Simulation summary

At the DFT-r2SCAN level, a (110) film of Ti4FeNi (about 8 Å thick, with Cr for the outermost Fe) shows a density of states within about 0.2 eV of the Fermi level of 1.076 states/eV per atom.